DFT results

[ωB97X-D3(BJ)] pre-reactive complex for the silylation reaction CoCl2 + SiH4 → Co(SiH3)Cl + HCl in the gas phase, quartet: excess of spin-up over spin-down electrons on the first reactant's atoms = 2.89
[ωB97X-D3(BJ)] product complex (PC) for the ligand exchange IrF6(g) + AlH3(g) → IrHF5(g) + AlH2F(g), quartet (remark: a structure keeps a stray imaginary mode): excess of spin-up over spin-down electrons on the first reactant's atoms = 2.05
[ωB97X-D3(BJ)] intermediate of the gas-phase oxidative addition Rh(MeCp) + Si2H6 → Rh(MeCp)(SiH3)2, triplet, with both the old and the new bonds: excess of spin-up over spin-down electrons on the first reactant's atoms = 1.81
[ωB97X-D3(BJ)] the transition state of the gas-phase abstraction RhCl(CO)2 + SiCl3 → Rh(CO)2 + SiCl4, doublet path: excess of spin-up over spin-down electrons on the first reactant's atoms = 0.98
[ωB97X-D3(BJ)] the reactant complex of the gas-phase reaction CoCp(CO) + Si(OH)(CH3)(OSiH3)2 → CoH(OSi(CH3)(OSiH3)2)Cp(CO), triplet; second reactant: a molecular model of a silanol beside a methyl; surface modeled: a low-k organosilicate: excess of spin-up over spin-down electrons on the first reactant's atoms = 1.92
[ωB97X-D3(BJ)] product complex (PC) for IrF6 + HI → IrF5I + HF (protolysis, gas phase), quartet: excess of spin-up over spin-down electrons on the first reactant's atoms = 2.13
[ωB97X-D3(BJ)] saddle point for the gas-phase MoO2I2 + H → MoO2I + HI abstraction reaction, doublet path: excess of spin-up over spin-down electrons on the first reactant's atoms = 0.96
[ωB97X-D3(BJ)] MoBr4 + AlH3 → MoHBr3 + AlH2Br TS (ligand exchange, gas phase), triplet path: excess of spin-up over spin-down electrons on the first reactant's atoms = 1.97
[ωB97X-D3(BJ)] transition state of the gas-phase oxygen transfer Ir(EtCp) + N2O → IrO(EtCp) + N2, triplet path: excess of spin-up over spin-down electrons on the first reactant's atoms = 1.07
[ωB97X-D3(BJ)] intermediate complex in the ligand exchange NiCl2 + AlH3 → NiHCl + AlH2Cl in the gas phase, triplet, with both the old and the new bonds: excess of spin-up over spin-down electrons on the first reactant's atoms = 1.80
[ωB97X-D3(BJ)] prereactive complex in the gas-phase abstraction reaction of WOCl4 with SiH3 forming WOCl3 and SiH3Cl, doublet: excess of spin-up over spin-down electrons on the first reactant's atoms = 0.07
[ωB97X-D3(BJ)] reactant complex of the gas-phase reaction CoCp(CO) + SiH(OSiH3)3 → CoH(Si(OSiH3)3)Cp(CO), triplet; second reactant: a molecular model of a hydride; surface modeled: silica: excess of spin-up over spin-down electrons on the first reactant's atoms = 1.91
[ωB97X-D3(BJ)] reactant complex of the gas-phase oxidative addition RhCp + SiH2Cl2 → RhH(SiHCl2)Cp, triplet: excess of spin-up over spin-down electrons on the first reactant's atoms = 1.85
[ωB97X-D3(BJ)] intermediate complex in the ligand exchange NiCl2 + BH3 → NiHCl + BH2Cl in the gas phase, triplet, with both the old and the new bonds: excess of spin-up over spin-down electrons on the first reactant's atoms = 1.84
[ωB97X-D3(BJ)] reactant complex of the gas-phase reaction CoCp(CO) + Si(OH)(OSiH3)3 → CoH(OSi(OSiH3)3)Cp(CO), triplet; second reactant: a molecular model of a lone silanol; surface modeled: silica: excess of spin-up over spin-down electrons on the first reactant's atoms = 1.91